Calculated properties

DFT-PBEsol gives the band of the bend of OH bonded to three La (mixed with the bend of OH bonded to two La; the 2nd highest in wavenumber of 3 such; 2 modes per cell) at the reacting site before the step O-H* + MoO2Cl2 → O-MoO2Cl* + HCl on La2O3(0001) (hexagonal, hydroxylated, 10.0 OH/nm²) (1.2 nm² cell) (remark: not checked against measurements; one of several forms of this termination; rough, from few k-points) a per-cell infrared absorption intensity summed over x and y in the surface plane of 220 km/mol.